First-principles data

HSE06 with spin-orbit coupling where it matters, at 300 K gives monoclinic AgAsS2 a m*_DOS,h (HSE06) of 2.09 mₑ. DFT (r2SCAN) predicts that chalcopyrite As2MgSn (space group #122) has a lattice thermal conductivity κa at 300 K from r2SCAN BTE calculations of 13.71 W/(m·K), a lattice thermal conductivity along the b axis at 300 K (BTE, r2SCAN) of 13.71 W/(m·K), a lattice thermal conductivity κL in the c direction at 300 K from the phonon BTE with the r2SCAN functional of 14.44 W/(m·K), a Λ50 at 300 K (phonon BTE, r2SCAN) of 292.4 nm, a mean κ_lat at 300 K with no phonon–isotope scattering (r2SCAN phonon BTE) of 14.23 W/(m·K) and a τ_4ph⁻¹/τ_tot⁻¹ for heat-carrying modes (r2SCAN-BTE, T = 300 K) of 10.0 %. DFT (r2SCAN) predicts that Ag3Cs2In (space group #51) has a phonon contribution to the resistivity at T = 300 K along the best-conducting axis of 52.50 micro-ohm cm. HSE06 with independent particles, at long wavelengths gives In2SeTe2 (space group #9) a HSE06 independent-particle birefringence in the long-wavelength limit of 0.025 and a HSE06 independent-particle refractive index in the long-wavelength limit of 2.76.